Computed values

crystal  symmetry  case  functional  remark  result  lab value
HgTe  P3221  +3.6% shear strain between [11-20] and [0001]  DFT (r2SCAN)  -  lowest zone-centre optic mode frequency (negative when imaginary) 20.65 cm⁻¹  -
CsCl3  R-3m  -  hybrid DFT (HSE06)  -  lowest zone-centre optic mode frequency (negative when imaginary) 51.00 cm⁻¹  -
Ti8Mo2NiPt  I4/mmm  +1.5% biaxial strain in the (100) plane, other dimensions held  EAM (force field)  -  lowest zone-centre optic mode frequency (negative when imaginary) 56.52 cm⁻¹  -
ZnAl2SnN4  I-4  -  PET-OMAD-S+D3(BJ) (machine-learned potential)  -  lowest zone-centre optic mode frequency (negative when imaginary) 160.7 cm⁻¹; lattice thermal conductivity at 300 K, averaged over x, y and z 46.59 W/mK; lattice thermal conductivity perpendicular to the c axis at 300 K 46.51 W/mK; κph ∥ c at 300 K 46.75 W/mK; isotopically pure lattice thermal conductivity κ_pure at 300 K, averaged over x, y and z 50.97 W/mK  -
Ga5Sn  Cmmm  -  DFT (r2SCAN)  -  lowest zone-centre optic mode frequency (negative when imaginary) -50.33 cm⁻¹  -
MgLi5  P-62m  -  SevenNet-0 (machine-learned potential)  -  lowest zone-centre optic mode frequency (negative when imaginary) 108.5 cm⁻¹  -
SiGe2  P-3m1  -  DFT (r2SCAN)  -  lowest zone-centre optic mode frequency (negative when imaginary) 66.95 cm⁻¹; lattice thermal conductivity at 300 K, averaged over x, y and z 54.97 W/mK; lattice thermal conductivity perpendicular to the c axis at 300 K 60.44 W/mK; κph ∥ c at 300 K 44.03 W/mK; isotopically pure lattice thermal conductivity κ_pure at 300 K, averaged over x, y and z 62.66 W/mK  -
SiC  P4_2/mnm  uniaxially strained by -2% along [100]  DFT (PBEsol)  -  lowest zone-centre optic mode frequency (negative when imaginary) 137.5 cm⁻¹; lattice thermal conductivity at 300 K, averaged over x, y and z 406.8 W/mK; lattice thermal conductivity perpendicular to the c axis at 300 K 347.6 W/mK; κph ∥ c at 300 K 525.1 W/mK; isotopically pure lattice thermal conductivity κ_pure at 300 K, averaged over x, y and z 445.6 W/mK  SiC (4H, P63mc): thermal conductivity 4.9 W/(cm K), or 490 W/(m K) (very high purity, lightly n-type); unstrained SiC (4H, P63mc): thermal conductivity 345 W/(m K) (single crystal, along c, 300 K, semi-insulating); unstrained SiC (6H, P63mc): thermal conductivity 4.9 W/(cm K) (in the basal plane, 298 K)
BeMg2ZnSeTe3  Amm2  -  PET-MAD-S 1.6 (machine-learned potential)  -  lowest zone-centre optic mode frequency (negative when imaginary) 50.96 cm⁻¹  -
MnPtNi4  Cmmm  uniaxially strained by -0.75% along [100]  DFT (PBEsol)  -  lowest zone-centre optic mode frequency (negative when imaginary) 144.5 cm⁻¹  -
L12 VPd3  -  -  SevenNet-0 (machine-learned potential)  not the ground state  lowest zone-centre optic mode frequency (negative when imaginary) 45.52 cm⁻¹  -
BeCd3Te4  Amm2  -  DFT (r2SCAN)  -  lowest zone-centre optic mode frequency (negative when imaginary) 26.47 cm⁻¹; ⟨ε∞⟩ 7.413; n∞ (orientational average) 2.723  -